Compound; Symmetry; Case; Functional; Remark; Relative energy vs. the I-4m2 polymorph [meV/atom]
tetragonal titanium vanadium oxide (TiVO4); I-4m2, #119; starting from the F222 structure; WC; doubtful: it includes the strain energy of another functional's geometry; -0.01
wurtzite SiGe; P63mc; -; PET-OMAD-S (machine-learned potential); -; -201.0
cubic lead silicide (PbSi); Pm-3m, #221; -; r2SCAN; doubtful: it includes the strain energy of another functional's geometry; 97.00
hexagonal tin silicide (SnSi2); P6/mmm, #191; -; GFN1-xTB (tight binding); doubtful: it relaxed to a cell whose proportions differ from the given one's by over 8%; 70.16
hexagonal ordered Sn0.5Ge0.5; P63/mmc, #194; -; GFN1-xTB (tight binding); -; -17.26